Compound; Symmetry; Functional; Bulk modulus B [GPa]
Sn2ZnIr2; Pmmn; GGA-PBEsol; 156
GaTa2C MAX phase; -; r²SCAN; 211